Calculations on 1T-ZrTe₂ (P3̄m1) (wavelength: 705, thickness: 10) with r2SCAN+D4 yield a share of sunlight that a flat surface absorbs of 58 %, a transmittance of daylight through a film 10 nm thick of 59 %, a width of the hyperbolic range of photon energy of 0.00 eV and a contrast of the reflectance between polarisations at 705 nm of 36 points.